Calculated properties

Calculations on wurtzite GaN with Mg on 12.5% of the cation sites and Ge on 12.5% of the cation sites (stress-free, one quasi-random Ga36Mg6Ge6N48 cell) with r2SCAN+rVV10 yield a volumetric mass density of 5.694 g/cc, an effective polar phonon frequency perpendicular to the c axis of 545 cm-1 and an effective polar phonon frequency for E ∥ c of 523 cm-1.
Calculations on the Fe_i defect in 4H-silicon carbide (overall spin moment 3 μB when the defect charge is +1, 2 μB when it is 0, metastable arrangement when it is 0) with r2SCAN + one-dimensional multiphonon theory with HSE06 coupling (remark: from an extrapolated curve; other routes probably dominate; such values missed their lab check badly, and real capture can be far faster) yield a direct multiphonon-emission cross section for valence-band hole capture at 300 K, q = 0 of 1.4e-21 cm².
With DFT (PBEsol), we obtain for orthorhombic Pca2_1 HfO2 with Y and Gd on 3.12% and 3.12% of the cation sites and compensating V_O on 1.56% of the O sites (zero external stress, one Hf30YGdO63 SQS supercell, one domain, index 1 for the long axis and 3 for the polar axis, pointing along P relative to fluorite) (remark: not checked against measurements) an elastic tensor component C44 of 85 GPa, an elastic tensor component C55 of 80 GPa and an elastic tensor component C66 of 118 GPa.
With optB88-vdW//rev-vdW-DF2, we obtain for the reaction MoOCl2* → MoOCl* + Cl* on Mo(110) (remark: the same calculation in rev-vdW-DF2 missed its lab check) an activation energy (Ea) relative to the adsorbed reactant state of 0.14 eV.
Calculations on wurtzite-type AlN with calcium substituted on 16.7% and titanium on 16.7% of the cation sites ((0001) film, +2% epitaxial strain, one Al32Ca8Ti8N48 SQS supercell, single-domain state) with r2SCAN meta-GGA (remark: not checked against measurements) yield a 33 component of the piezoelectric stress tensor e of 1.83 C/m², a 31 component of the piezoelectric stress tensor e of -0.40 C/m², a 15 component of the piezoelectric stress tensor e of -0.14 C/m² and an effective thin-film piezoelectric coefficient e31,f of -1.35 C/m².
With r2SCAN-D4/SMD//B3LYP-D4 with no outer waters, we obtain for the aqueous conversion of [Ni(C2H6NO)(H2O)4]⁺ (octahedral, triplet, ligand bound by 1 alcohol O and 1 amine N) to [Ni(C2H7NO)(OH)(H2O)4]⁺ (octahedral, triplet, ligand bound by 1 amine N, protonated at alcohol O) (balanced by liquid water; ligand, in any protonation state: ethanolamine) (remark: not checked against measurements) a standard-state Gibbs free energy change (25 °C) of -0.4 kJ/mol.
With transition-state theory on r2SCAN+rVV10, we obtain for tricarbonyl(trimethylenemethane)ruthenium adsorbed on a full inhibitor layer of trimethoxy(propyl)silane (bound by Si(nPr)(OMe)3 → SiC6H15O3* + ½ H2; 1.8 per nm²) on bare Pt(111) surface (1.67 nm² supercell, gas pressure 10 Pa) (remark: not checked against measurements; with estimated vibrations) a log10 of the equilibrium fractional coverage by the intact molecule at 250 °C, ignoring reactions of -8.8.
With scalar-relativistic MP2, we obtain for a neutral Cl atom interacting with a neutral Tl atom in vacuum (state: lowest found, energy reference: free atoms) (remark: not checked against measurements; lacks spin-orbit coupling, which matters here) an interaction energy at a separation of 1.6 Å of 10.18 eV, an interaction energy at a separation of 1.8 Å of 1.621 eV, an interaction energy at a separation of 2 Å of -2.285 eV and an interaction energy at a separation of 2.2 Å of -3.926 eV.
With harmonic transition-state theory on RPBE//rev-vdW-DF2, we obtain for the reaction NiCp(NO)* → Ni(Cp)* + NO* on Si-terminated NiSi2(111) (remark: the surface itself rearranges) a log10(k_rev/s⁻¹) at 300 °C, per site at unit coverages of 7.7.
With DFT-LDA, we obtain for AlN (wurtzite), Sc content 8.33% of cation sites ((0001) film, +1% biaxial strain, one Al44Sc4N48 SQS) (remark: the same calculation in r2SCAN+rVV10 missed its lab check) an electromechanical coupling factor kt² of 14.7 %.
With HSE06-D3//r2SCAN+rVV10, we obtain for P(OMe)3 adsorbed on hydroxylated α-Al2O3(0001), with 15.3 bridging OH per nm² (coverage 0.73 per nm², intact) (remark: not checked against measurements) a binding energy to the surface (negative if bound) of -0.89 eV.
With RPBE, we obtain for a 3-atom Sn cluster on bare NiSi(010), in the setting Pnma, whose b is the shortest axis (lowest-energy configuration found, surface reaction allowed) (remark: the same calculation in r2SCAN+rVV10 missed its lab check; may include a change of the surface itself; it reacts with the surface, and a lower structure may well be missing; the thin slab distorts; the surface is metastable, as it has a lower form) a −E_form per atom of the adsorbed cluster, relative to isolated adatoms (positive = stable) of -0.12 eV and a mean adsorption energy per atom relative to free atoms (positive = exothermic) of 3.49 eV.